Computed values

amorphous InGaZnO4 (cooled at 3 K/ps), O atom (bonded to 3 In and 1 Zn; 2.89 Å from the defect) at interstitial H (charge -1; as H on metal; nearest metals Zn at 1.8 Å, In at 2.0 Å, In at 2.4 Å, Ga at 2.7 Å and Ga at 2.7 Å); HSE06 on r2SCAN geometries (remark: such values missed their lab check; a learned potential made the glass; usually not the lowest form at this charge); nuclear quadrupole coupling constant C_Q of ¹⁷O: -2.36 MHz